Calculated properties

MoOF₄(ads) → MoF₄(ads) + O(ads) on Mo(110) at an O precoverage of 8.0 nm⁻², supercell area of 1.12 nm²
functional: harmonic transition-state theory on rev-vdW-DF2
remark: this method missed its lab check on clean surfaces' barriers; the layer rearranges into a higher form than its reference, and a lower one may exist
base-10 logarithm of the forward reaction rate constant in s⁻¹ at 200 °C: 12.2
base-10 logarithm of the forward reaction rate constant in s⁻¹ at 300 °C: 12.3
base-10 logarithm of the forward reaction rate constant in s⁻¹ at 400 °C: 12.4
log10(k_rev/s⁻¹) at 300 °C, per site at unit coverages: 6.1
log10(s_r) at 300 °C, with s_r the reactive sticking coefficient without blocking by the layer: 0.0

reaction Si(CH3)3(N(C(CH3)(NCH3))(CH3))* → Me-amd* + Si(CH3)3* on Cu(111), Me-amd: N,N'-dimethylacetamidinate
functional: harmonic transition-state theory on RPBE//rev-vdW-DF2
remark: the reactant is unbound in this method, so this means little
base-10 logarithm of the forward reaction rate constant in s⁻¹ at 200 °C: -8.2
base-10 logarithm of the forward reaction rate constant in s⁻¹ at 300 °C: -4.7
base-10 logarithm of the forward reaction rate constant in s⁻¹ at 400 °C: -2.2

reaction cyclo[C(CH3)(O)CHCHCHCH]* → (MeCp)* + O* on Ir(211)
functional: harmonic transition-state theory on rev-vdW-DF2
remark: this method missed its lab check on barriers
base-10 logarithm of the forward reaction rate constant in s⁻¹ at 200 °C: 2.1
base-10 logarithm of the forward reaction rate constant in s⁻¹ at 300 °C: 4.0
base-10 logarithm of the forward reaction rate constant in s⁻¹ at 400 °C: 5.4
log10(k_rev/s⁻¹) at 300 °C, per site at unit coverages: -4.7

the reaction PF2O* → PF2* + O* on Ru(0001)
functional: harmonic transition-state theory on optB88-vdW//rev-vdW-DF2
remark: the same calculation in rev-vdW-DF2 missed its lab check on barriers
base-10 logarithm of the forward reaction rate constant in s⁻¹ at 200 °C: 0.8
base-10 logarithm of the forward reaction rate constant in s⁻¹ at 300 °C: 2.9
base-10 logarithm of the forward reaction rate constant in s⁻¹ at 400 °C: 4.4
log10(k_rev/s⁻¹) at 300 °C, per site at unit coverages: 0.4